{"formula": "vacuum-separated Hf0.5Zr0.5O2 (101) slab containing 5 cation planes and constructed from the tetragonal structure (space group P42/nmc)", "case": "indexed on a 3.6 × 3.6 × 5.2 Å cell, Hf and Zr in alternate planes, with 5 H2O taken up on each face per 45 Å² cell", "xc": "LDA on r²SCAN+rVV10 geometries", "remark": "the same calculation in r2SCAN+rVV10 missed its lab check; it may have no barrier to the lower form; only metastable", "surface energy γ (mean of both faces, relative to the crystal and free H2O at 0 K) [J/m^2]": -1.04}